Simulation summary

diffusion of the interstitial O along the coincidence interface of Si-terminated NiSi2(111) with Ta-terminated WC-type TaN(0001), coincidence-site match of 7:12 surface cells, θ = 10.9°, TaN strain -1%, -1% by DFT (r2SCAN) (remark: this method missed its lab check; an idealized interface) => energy of the defect at the boundary minus that of the same defect in bulk NiSi2 -1.94 eV
diffusion of the interstitial N along the coincidence interface of Si-terminated NiSi2(111) with N-terminated TiN(111), coincidence-site match of 7:12 surface cells, θ = 10.9°, TiN strain -2.8%, -2.8% by RPBE (remark: the same calculation in r2SCAN missed its lab check; an idealized interface) => energy of the defect at the boundary minus that of the same defect in bulk NiSi2 -1.86 eV